Calculated properties

With r²SCAN, we obtain for Ba3PtAl10O20 [C2/m] a one-dimensional rms displacement of Ba atoms at 0 K of 0.038 Å, a one-dimensional rms displacement of Pt atoms at 0 K of 0.025 Å, a one-dimensional rms displacement of Al atoms at 0 K of 0.043 Å and a one-dimensional rms displacement of O atoms at 0 K of 0.055 Å.